First-principles data

Bi2ZnAgBa (I-4m2, no. 119) / r2SCAN+rVV10 / mean imaginary part of the interband dielectric function from 800 to 2500 nm: 16
Hf2CTe (P6_3/mmc, no. 194) / r2SCAN / mean imaginary part of the interband dielectric function from 800 to 2500 nm: 29
Al2NiCo (P4/mmm, no. 123) / r2SCAN / mean imaginary part of the interband dielectric function from 800 to 2500 nm: 8.7
Sn2Ba3N2 (P2_1/m, no. 11) / r2SCAN+rVV10 / mean imaginary part of the interband dielectric function from 800 to 2500 nm: 2.1